Computed values

We ran rev-vdW-DF2 on Ru_ad on the Al-terminated RuAl(100) slab already bearing 5.6 CH3 adsorbates per nm² (1.07 nm² surface supercell) and found that its net Bader charge on the adsorbate is -1.07 e, its work function change on adsorption is -0.49 eV and its highest harmonic wavenumber of the adsorbate is 237 cm-1. We ran r2SCAN on a Ga atom (with a share of the trapped electrons; neighbours O at 1.81 and 1.87 Å; nearest metal In at 2.80 Å; 2.3 Å from the defect) at an O vacancy holding one H (charge -1; as H on metal; the missing O was bonded to 1 In, 1 Ga and 2 Zn; nearest metals Zn at 2.0 Å, In at 2.1 Å, Zn at 2.3 Å, Ga at 2.4 Å and Zn at 2.9 Å) in amorphous In-Ga-Zn oxide (In:Ga:Zn = 5:1:6) (remark: not checked against measurements; a learned potential made the glass; it may ionize in a larger cell; metals trap two of the electrons, and in HSE06 such forms are almost never as stable as charge +1; without the cell's charged background, about 0.2 eV higher per unit of positive charge; with the core hole its sign may differ) and found that its initial-state Ga 1s binding-energy shift (relative to its element's mean in the defect-free film) is 0.48 eV and its initial-state Ga 1s binding-energy shift (relative to the same atom without the defect) is 0.68 eV. When the etch step H2O2(g) → H2O (near the surface, with no covalent bond to it) + O (on the site's neighbour Si and a further Ge), with the surface's Si-Ge parted (the first reaction of H2O2 near the Si-Si back bond of (*Ge)(*GeH)(*Si)SiH) on Si0.5Ge0.5(100)-(2×1), with one H on each dimer atom (at a site with one Si that starts bonded to Si at 2.36, Si at 2.36, Si at 2.39 and Ge at 2.41 Å, 1.22 nm² cell) is calculated with rev-vdW-DF2//r2SCAN+rVV10 (remark: r2SCAN+rVV10 missed its lab check on barriers; another bond may react more easily; one random arrangement of the alloy), the activation barrier (from the adsorbed state) is 0.52 eV, the transition-state energy (relative to the separated reactants) is 0.24 eV, the reverse barrier is 4.18 eV and the overall barrier (largest rise from any state to a later one) is 0.52 eV. We ran rev-vdW-DF2 on CH3CHCHC(CH3)O adsorbed on Si-terminated CoSi2(111) and found that its shortest bond from adsorbate C to surface Si is 1.92 Å, its shortest bond from adsorbate C to surface Co is 2.23 Å, its shortest bond from adsorbate O to surface Si is 1.72 Å, its longest C-C bond length within the adsorbate is 1.52 Å and its C-O bond length within the adsorbate is 1.39 Å. When the reaction Si-CH3 + HCl → Si-Cl + CH4 of one molecule with one Si-CH3 bond in amorphous carbon-doped silicon oxide (SiCOH) with a methyl/Si molar ratio of two thirds (represented by Si27C18O45H54) (for one 1.84 Å Si–C bond selected for low transition-state energy, attacked Si coordinated by 3 O and 1 C, leaving C by 3 H and 1 Si, at 109°, 112° and 112° to the breaking bond) is calculated with PBE0-D3(BJ) on r2SCAN+rVV10 geometries (remark: not checked against measurements; the glass is a bond-switching model), the energy of the molecule beside the bond before it reacts (relative to the free gas and the empty glass) is -0.35 eV. When Zr_{Al} in aluminium nitride (1×10²⁰ cm⁻³ of defects in the +1 charge state, neglecting phonon-carrier scattering) is calculated with r2SCAN + T-matrix and Boltzmann transport (remark: this method missed its lab check on dopants that give free carriers; the defect's scattering is probably a little low), the lattice thermal conductivity at 300 K (perpendicular to c) is 142 W/(m K) and the lattice thermal conductivity at 300 K (along c) is 138 W/(m K). We ran LAK on r2SCAN geometries on Si3Ge in the P-4m2 structure with 0.694% substitution of Si by Sb (2.5×10²⁰ cm⁻³) (ordered alloy, periodic array of neutral dopants, site beside 2 Si and 2 Ge, at the undoped r2SCAN lattice, site symmetry mm2, no spin-orbit coupling) (remark: not checked against measurements; another form is close in energy, and other methods may prefer it) and found that its energy of the conduction valley at 0.33 of the way from Γ to Z relative to the band edge (undoped host) is 0.156 eV and its change on doping in the energy of the conduction valley at 0.33 of the way from Γ to Z relative to the band edge is -0.001 eV. When Pca21-phase Hf0.5Zr0.5O2 doped with 6.25% La and 3.12% Ge (cation-site basis) and containing 1.56% compensating O vacancies (O-site basis) (fully relaxed (zero stress), one Zr15Hf14La2GeO63 SQS realization, single ferroelectric domain, Voigt axes 1 ∥ long lattice vector and 3 ∥ P counted from fluorite) is calculated with r2SCAN (remark: not checked against measurements), the elastic constant C11 is 304 GPa, the elastic constant C22 is 365 GPa, the elastic constant C33 is 368 GPa, the elastic constant C23 is 127 GPa, the elastic constant C13 is 104 GPa and the elastic constant C12 is 123 GPa. When 3-layer InSe with AbbA BccB CaaC stacking (site letters run upward through the stack, cations lowercase and anions uppercase) is calculated with rev-vdW-DF2 with spin-orbit coupling (remark: not checked against measurements), the theoretical band gap is 0.70 eV. When SiH2-Si bond cleavage on model Si(100) (edge of a Si10 cage, H caps, etchant: OH⁻, solvent: water) (explicit solvation by 3 further H2O, 1 mol dm⁻³ etchant, by an associative mechanism) is calculated with r2SCAN-D4/SMD//B3LYP-D4 (remark: this method missed its lab check), the Gibbs energy of the product complex relative to the separated reactants (25 °C) is -45.3 kJ/mol. When the reaction Cd* + 2 F* + HCl(g) → Cd vacancy + CdFCl(g) + HF(g) at a top Cd atom (originally bonded to 7 F) on CdF2(111) (1.50 nm² cell) is calculated with rev-vdW-DF2//r2SCAN+rVV10 (remark: r2SCAN+rVV10 missed its lab check on which materials etch), the overall reaction energy per atom removed is 2.99 eV. We ran PBEsol ΔSCF on r2SCAN+rVV10 geometries on a Cl atom (bonded to Al; accepting 2 H bonds from O) of intact adsorbed AlCl on hydroxylated α-Al2O3(0001), with 15.3 bridging OH per nm² (coverage 0.73 per nm²) (remark: not checked against measurements; partly dissociated, with a bond stretched by over 18%) and found that its core-level Cl 2p3/2 binding-energy shift (relative to Cl bonded to Al in gaseous aluminium monochloride) is -3.78 eV.